* amorphous In-Zn mixed oxide with a molar In-to-Zn ratio of 1:2, H atom (neighbours In at 1.86 Å (which has 5 O), In at 1.94 Å (5 O); nearest O at 2.63 and 2.73 Å) at interstitial H (charge -1; as H on metal; nearest metals In at 1.9 Å, In at 1.9 Å, In at 3.1 Å, Zn at 3.1 Å and Zn at 3.2 Å): LAK on r2SCAN geometries (remark: such values missed their lab check, which had only other elements; a learned potential made the glass; usually not the lowest form at this charge) ²H quadrupolar coupling constant (C_Q) 0.073 MHz, asymmetry parameter η of the electric field gradient tensor 0.08
* amorphous In-Zn mixed oxide with a molar In-to-Zn ratio of 2:1, O atom (neighbours In at 2.13 Å (which has 6 O), In at 2.18 Å (3 O), In at 2.22 Å (5 O), In at 2.32 Å (5 O); 2.04 Å from the defect) at an O vacancy holding one H (charge -1; as H on metal; the missing O was bonded to 3 In and 1 Zn; nearest metals In at 1.8 Å, In at 2.0 Å, Zn at 2.1 Å, In at 3.2 Å and In at 3.4 Å): LAK ΔSCF on r2SCAN geometries (remark: not checked against measurements; a learned potential made the glass; it may ionize in a larger cell; metals trap two of the electrons, and in HSE06 such forms are almost never as stable as charge +1; includes a lasting rearrangement of the glass; without the cell's charged background, about 0.2 eV higher per unit of positive charge) O 1s XPS binding energy shift vs. the mean over O atoms in the defect-free film -0.29 eV
* formation of AlCl* and CH3CH(CH3)O* from Al(CH3CH(CH3)O)Cl* on the Al-terminated (110) facet of γ-phase TiAl: harmonic transition-state theory on optB88-vdW//rev-vdW-DF2 (remark: the same calculation in rev-vdW-DF2 missed its lab check on barriers) log10 kf(200 °C) in s⁻¹ 5.9, log10 kf(300 °C) in s⁻¹ 7.0, log10 kf(400 °C) in s⁻¹ 7.8, log10 of the reverse rate constant in s⁻¹ at 300 °C, per site at unit coverages 9.9
* ordered Hf0.5Zr0.5O2 (No. 7), substitutional nitrogen impurity at the oxygen site next to a substitutional carbon impurity at the oxygen site, polar orthorhombic phase, Hf and Zr in alternate (001) planes, charge +3, on the O site with 2 Hf at 2.04 to 2.13 Å and 1 Zr at 2.17 Å and the O site with 2 Hf at 2.13 to 2.25 Å and 2 Zr at 2.13 to 2.26 Å, atom: N with 1 C at 1.31 Å, 2 Hf at 2.22 to 2.45 Å and 2 Zr at 2.27 to 2.64 Å, part of the defect: PBEsol ΔSCF on r2SCAN geometries (remark: such values missed their lab check) N 1s BE shift referenced to the nitrogen-on-oxygen defect with charge -1 3.11 eV
* the gas-phase reaction C6H5NH2 + Si(O)(OSiH3)2 → Si(OH)(OSiH3)2(NHC6H5), second reactant: a molecular model of a silanone, which is an Si=O; surface modeled: silica: PW6B95-D3(BJ)//ωB97X-D3(BJ) (remark: not checked against measurements) enthalpy change from reactants to products at 298 K -261.1 kJ mol⁻¹
* an isolated pair of neutral K and Pb atoms, lowest electronic state found, head-on collision, by centre-of-mass energy: scalar-relativistic Hartree-Fock (remark: not checked against measurements; lacks spin-orbit coupling, which matters here) minimum approach distance at an energy of 1 eV 2.479 angstrom, minimum approach distance at an energy of 3 eV 2.249 angstrom, minimum approach distance at an energy of 10 eV 1.879 angstrom, minimum approach distance at an energy of 30 eV 1.530 angstrom, minimum approach distance at an energy of 100 eV 1.179 angstrom
* amorphous In-Zn mixed oxide with a molar In-to-Zn ratio of 1:1, O atom (bonded to 2 In and 2 Zn; to 2 In and 3 Zn without the defect; 2.92 Å from the defect) at an O vacancy (charge +2; the missing O was bonded to 1 In and 3 Zn; nearest metals Zn at 2.0 Å, Zn at 2.2 Å, Zn at 2.5 Å, In at 2.6 Å and Zn at 3.4 Å): LAK on r2SCAN geometries (remark: such values missed their lab check; a learned potential made the glass) ¹⁷O C_Q 3.19 MHz
* AlIr (No. 221), free-standing 0.64 nm thick (110) film, 3-atomic-layer slab, ordered O adsorption on the top side at a coverage of 7.9 × 10¹⁴ atoms/cm², conduction along [001] at 300 K: DFT-r2SCAN (remark: not checked against measurements) Sharvin conductance per unit width 7.32 G₀/nm, ballistic electrical conductance divided by cross-section area 0.893 ×10¹⁵ S/m², area-normalized ballistic conductance relative to bulk 2.77, CRTA conductivity divided by the bulk value at identical τ 2.36, G_bal/G_bal,clean along the same crystal direction 0.835
* OH-terminated α-cristobalite SiO2(101) with 4.9 single Si-OH groups per nm², band of the antisymmetric deformation of CH3 bonded to C (mixed with the antisymmetric deformation of CH3 bonded to O; 2 modes per cell) at the reacting site after the step O-H* + Si(nPr)(OMe)3 → O-Si(nPr)(OMe)2* + MeOH, in-plane cell area of 1.6 nm²: r2SCAN+rVV10 (remark: not checked against measurements; the product may have lower forms) infrared intensity per cell for polarization perpendicular to the surface 12 km/mol
* V_O defect in amorphous In-Ga-Zn oxide, In/Ga/Zn = 1/3/2, 168-atom model no. 6: DFT-r2SCAN (remark: a learned potential made the glass; not checked against measurements) long-range migration barrier from the lowest-energy site, charge state +2 1.70 eV
* Si(111), with one OH on each top Si atom, reaction O-H* + HfCl4 → O-HfCl3* + HCl (first ligand exchange), A = 1.15 nm² per surface cell: ωB97M-V//r2SCAN+rVV10 (remark: not checked against measurements) energy of adsorption before reaction, with negative values for bound states -1.25 eV, reaction energy ΔE, separated reactants → separated products -1.18 eV, ΔE_rxn from the separated reactants to the adsorbed products, prior to desorption -1.23 eV, desorption energy E_des (gaseous product) 0.05 eV
* Sn-substituted anatase TiO2 (6 Sn on Ti sites per 8 formula units), single SQS, zero stress, space group C2/m: HSE06 on r2SCAN+rVV10 geometries (remark: not checked against measurements) calculated electronic band gap 4.19 eV
* β-Si3N4(0001) with 6.0 NH2 and 6.0 NH per nm², surface N atom (bonded to H and Si, and to Si of the adsorbate; donating an H bond to N; 0.1 Å below the adsorbate-free surface's top heavy atom) beside the adsorbed product of the step N-H* + SiCl4 → N-SiCl3* + HCl, coverage 0.67 per nm²: HSE06 ΔSCF on r2SCAN+rVV10 geometries (remark: its lab check passed, but had no case like this; the product may have lower forms) N 1s XPS binding energy referred to the vacuum level of the surface before adsorption and calibrated to a single measured peak 401.70 eV, N 1s binding energy shift relative to the substrate peak 1.27 eV
* polar orthorhombic (Pca21) HfO2 with Ga on 12.5% of the cation sites and Ta on 12.5% of the cation sites, stress-free, one quasi-random Hf24Ga4Ta4O64 cell, single domain, axis 1 the long one and 3 along the polarization as counted from fluorite: r2SCAN+rVV10 clamped-ion elastic stiffness C33 466 GPa
* gas-phase reaction HfCl4 + NH3 → HfCl3(NH2) + HCl: transition-state theory on PBE0-D3(BJ) (remark: not checked against measurements; the saddle lies below the separated products; the barrier from the reactants' complex may be much higher) log10(k′/s⁻¹), with k′ the pseudo-first-order rate constant at 100 Pa co-reactant and 200 °C -4.0, log10(k′/s⁻¹), with k′ the pseudo-first-order rate constant at 100 Pa co-reactant and 300 °C -2.7, log10(k′/s⁻¹), with k′ the pseudo-first-order rate constant at 100 Pa co-reactant and 400 °C -1.8
* cyclo[CH(SiI)CHCHCHCH]* ⟶ (Cp)* + SiI* on TaSi2(10-12) with Si termination: rev-vdW-DF2 (remark: this method missed its lab check; only an estimate, as no saddle converged) activation energy from the adsorbed reactant 0.63 eV
* the gas-phase reaction MoH2Cp2 + HOSiH2OSiH2OH → MoH(OSiH2OSiH2OH)Cp2 + H2, second reactant: a molecular model of a pair of neighbouring silanols; surface modeled: silica: r2SCAN-D4//ωB97X-D3(BJ) (remark: not checked against measurements) enthalpy change from reactants to products at 298 K -25.9 kJ mol⁻¹
* wurtzite AlN (No. 186), antisite aluminum on the nitrogen sublattice, charge -1, spin 1/2, about Cs symmetry, nucleus: Al with 3 N at 1.91 to 1.92 Å and 1 Al at 2.27 Å, 2.27 Å from the atom with the most spin: r2SCAN on HSE06 geometries (remark: the isotropic part lacks core polarization) ²⁷Al isotropic hyperfine coupling constant -25.5 MHz, axial part b of the aluminum-27 hyperfine interaction (A∥ = A_iso + 2b) -1.34 MHz
* Ti3SiC2 MAX phase: LAK (remark: not checked against measurements) a-axis ρ₀λ figure of merit in the constant-mean-free-path approximation 15.3 ×10⁻¹⁶ Ω m², (ρ₀λ)_c, constant mean free path 14.0 ×10⁻¹⁶ Ω m², ρλ averaged over directions at constant λ 14.8 ×10⁻¹⁶ Ω m²
* bare Mo(110), reaction MoCl5 → MoCl4* + Cl* at a full inhibitor layer of hexafluoroacetylacetone (enol) (bound by Hhfac → C5HO2F6* + ½ H2; 2.6 per nm²), less one molecule per cell,, 1.54 nm² cell, gas at 10 Pa: transition-state theory on rev-vdW-DF2//r2SCAN+rVV10 (remark: not checked against measurements; an upper limit; with estimated vibrations) log10 of the probability of reaction per gas-surface collision at 400 °C 0.0
* amorphous InGaZnO_x (In/Ga/Zn molar ratio 1/1/4), O atom (bonded to 2 In and 1 Zn; 3.78 Å from the defect) at interstitial H (charge +1; as a hydroxyl; nearest metals Zn at 2.3 Å, Zn at 2.4 Å, Zn at 2.5 Å, Zn at 2.6 Å and In at 2.7 Å): HSE06 on r2SCAN geometries (remark: such values missed their lab check; a learned potential made the glass) ¹⁷O C_Q 5.60 MHz
* gas-phase abstraction MoH2Cp2 + O → MoHCp2 + OH: ωB97M-V//ωB97X-D3(BJ) (remark: this method missed its lab check on transition metals' reaction enthalpies) enthalpy change from reactants to products at 298 K -153.1 kJ mol⁻¹, Gibbs free energy of reaction at 100 °C and 1 bar -165.2 kJ mol⁻¹, Gibbs free energy of reaction at 200 °C and 1 bar -168.3 kJ mol⁻¹, Gibbs free energy of reaction at 300 °C and 1 bar -171.2 kJ mol⁻¹, Gibbs free energy of reaction at 400 °C and 1 bar -174.1 kJ mol⁻¹
* C at the coincidence interface of Rh(111) with bcc Ta(110), one solute atom per 0.75 nm², with Ta strained -0.4% and -2.4% to fit a 6:5 surface-cell match at 19.5° rotation: DFT-r2SCAN (remark: not checked against measurements; an idealized interface, with no sites tried inside the Ta; the host has moments that may be an artifact; the conductor would break within itself first) free-surface segregation energy from an interstitial site in bulk Rh (negative if bound) (solute on the Ta fracture surface) -2.20 eV
* polar orthorhombic (Pca2_1) ZrO2, Al on 6.25% of cation sites, Sc on 6.25% of cation sites, compensating O vacancies on 3.12% of O sites, zero stress, one Zr28Al2Sc2O62 special quasirandom structure (SQS): DFT-PBEsol (remark: not checked against measurements; a more distorted form of the stress-free polar phase is lower) bulk modulus (Voigt–Reuss–Hill average) 187 GPa, Hill-averaged shear modulus 81 GPa